{"compound": "corundum-type In2O3", "space_group": "R-3c", "method": "GGA-PBEsol", "calculated E_g [eV]": 1.11, "measured": "optical gap = 3.7 eV (corundum (α))"}
{"compound": "MoO2Br2", "space_group": "Cc", "method": "DFT-LDA", "calculated E_g [eV]": 0.43}